DFT results

A surface Zn atom (bonded to 4 O, and to O of the adsorbate; 1.2 Å below the adsorbate-free surface's top heavy atom) beside reacted H2O2 (split into HO2 (on Zn) and H (on O)) on hydroxylated (0001) surface of wurtzite ZnO with 5.6 bridging OH groups per nm² (θ = 0.92 nm⁻²) was studied in r2SCAN ΔSCF on r2SCAN+rVV10 geometries (remark: the slab has an unscreened polarization field; other products may be lower), where its final-state contribution to the Zn 2p3/2 core-level shift relative to the substrate peak equals 0.34 eV.